Q: What does r2SCAN give for a Ga atom (bonded to 4 O; 3.75 Å from the defect) at an O vacancy holding two H (charge 0; as two H on metals; the missing O was bonded to 2 Ga and 1 Zn; nearest metals Ga at 1.7 Å, Zn at 1.8 Å, Ga at 2.1 Å, Ga at 3.0 Å and Ga at 3.3 Å) in amorphous Ga-Zn oxide (Ga:Zn = 2:1) (remark: not checked against measurements; a learned potential made the glass; with the core hole its sign may differ)?
A: The initial-state ΔBE(Ga 1s) vs. the Ga mean in the defect-free film is -0.18 eV and the initial-state gallium 1s core-electron binding energy minus that of the same atom without the defect is -0.09 eV.

Task: estimate the r2SCAN result for a Ga atom (neighbours O at 1.85, 1.85 and 1.95 Å; H at 1.59 Å; nearest metal Ga at 3.09 Å; 1.59 Å from the defect) at an O vacancy holding two H (charge 0; as two H on metals; the missing O was bonded to 3 Ga; nearest metals Ga at 1.9 Å, Ga at 2.2 Å, Ga at 2.6 Å, Ga at 2.7 Å and Ga at 2.9 Å) in Ga2O3 (amorphous) (remark: not checked against measurements; a learned potential made the glass; with the core hole its sign may differ).
Answer: initial-state ΔBE(Ga 1s) vs. the Ga mean in the defect-free film -0.03 eV and initial-state gallium 1s core-electron binding energy minus that of the same atom without the defect -0.09 eV